Formula  Case  Functional  Remark  Result
α-cristobalite SiO2(101) with 4.9 single silanols per nm²  reaction O-H* + AlMe3 → O-AlMe2* + CH4 (first ligand exchange), 1.63 nm² cell  transition-state theory on r2SCAN+rVV10  this method missed its lab check on barriers  log10 of the rate of crossing the barrier in s⁻¹ (from the gas at 1 Torr, per free site, 400 °C) 4.3; log10 of the rate constant of crossing the barrier in s⁻¹ (from the adsorbed state, 100 °C) 7.8; log10 of the rate constant of crossing the barrier in s⁻¹ (from the adsorbed state, 200 °C) 8.9; log10 of the rate constant of crossing the barrier in s⁻¹ (from the adsorbed state, 300 °C) 9.6; log10 of the rate constant of crossing the barrier in s⁻¹ (from the adsorbed state, 400 °C) 10.2
hydrogen-passivated silicon (111) surface outside the reaction site  reaction SiCl4(g) → SiCl3* + Cl* (dissociative adsorption) at two neighbouring top atoms (bare Si and bare Si), 1.15 nm² cell  transition-state theory on r2SCAN+rVV10  this method missed its lab check on barriers  log10 of the rate of crossing the barrier in s⁻¹ (from the gas at 1 Torr, per free site, 400 °C) -0.2; log10 of the rate of crossing the barrier in s⁻¹ (from the gas at 1 Torr, per free site, 600 °C) 0.3; log10 of the rate of crossing the barrier in s⁻¹ (from the gas at 1 Torr, per free site, 800 °C) 0.7; log10 of the rate of crossing the barrier in s⁻¹ (from the gas at 1 Torr, per free site, 1000 °C) 1.0; log10 of the rate constant of crossing the barrier in s⁻¹ (from the adsorbed state, 400 °C) 8.2; log10 of the rate constant of crossing the barrier in s⁻¹ (from the adsorbed state, 600 °C) 9.2
hydrogen-passivated silicon (110) surface outside the reaction site  reaction C2H2(g) → C2H2* (addition to dangling bonds; one C atom bonds to each site) at two top atoms that surface each other across a trough (bare Ge and bare Ge), 1.25 nm² cell  transition-state theory on RPBE//r2SCAN+rVV10  r2SCAN+rVV10 missed its lab check on barriers; a lower path may exist  log10 of the rate of crossing the barrier in s⁻¹ (from the gas at 1 Torr, per free site, 400 °C) 1.9; log10 of the rate of crossing the barrier in s⁻¹ (from the gas at 1 Torr, per free site, 600 °C) 2.5; log10 of the rate of crossing the barrier in s⁻¹ (from the gas at 1 Torr, per free site, 800 °C) 2.9; log10 of the rate of crossing the barrier in s⁻¹ (from the gas at 1 Torr, per free site, 1000 °C) 3.2